We ran r2SCAN+rVV10 on SiB4 (silicon tetraboride) (Cmc2_1, no. 36) and found that its calculated minimum vertical gap between the valence and conduction bands is 0.31 eV.